Fe$_{2}$Co$_{4}$PbSi [#166], (0001) biaxial strain, ε = +0.5%
functional: GGA-PBE
N(E) within ~0.2 eV of E$_{F}$: 0.643 states/eV per atom
spin polarisation in the vicinity of the Fermi level: -28.07 %
maximum local spin moment: 2.748 μB
strain energy per atom: 0.480 meV atom⁻¹
mean in-plane normal stress in the tension-positive convention: 1.188 GPa

Ti2TaPd3Ge3 [Amm2]
functional: GGA-PBE
N(E) within ~0.2 eV of E$_{F}$: 0.516 states/eV per atom

V3PdCu3Zn [P4mm]
functional: SCAN
N(E) within ~0.2 eV of E$_{F}$: 0.618 states/eV per atom

Hf$_{2}$CSi [#166], (0001) biaxial strain, ε = -2%
functional: GGA-PBE
remark: doubtful: the k-mesh, or the interpolation on it, may be too coarse
N(E) within ~0.2 eV of E$_{F}$: 0.346 states/eV per atom
average v$_{F}$: 5.751 10⁵ m/s

ZrVS$_{2}$Se$_{2}$ [#6], +2% [001] uniaxial strain, lateral dimensions fixed
functional: DFT-LDA
N(E) within ~0.2 eV of E$_{F}$: 0.597 states/eV per atom
spin polarisation in the vicinity of the Fermi level: 54.57 %
maximum local spin moment: 0.869 μB

cubic perovskite CaNbO3 [Pm-3m], on the lattice of SrNbO3
functional: PW91
N(E) within ~0.2 eV of E$_{F}$: 0.258 states/eV per atom

Mg [Fm-3m]
functional: GGA-PBEsol
N(E) within ~0.2 eV of E$_{F}$: 0.478 states/eV per atom

PbSiGe2 [P-4m2], +3% shear strain between [100] and [001]
functional: GGA-PBE
N(E) within ~0.2 eV of E$_{F}$: 0.090 states/eV per atom